DFT results

At the ωB97M-V/SMD//B3LYP-D4 with no outer waters level, [Ge(C2H4NO2)2(OH)3]- in aqueous media (octahedral, singlet, ligand bound by 2 amine N and 1 carboxyl O; ligand, in any protonation state: glycinate) shows a Ge–O(carboxyl) Wiberg bond index of 0.43, a lowest Wiberg bond order from Ge to the ligand's amine N of 0.43, a largest Ge–N(amine) Wiberg bond index of the ligand of 0.45, a lowest Wiberg index between germanium and a hydroxo ligand of 0.62 and a highest WBI among the Ge–OH bonds of 0.65.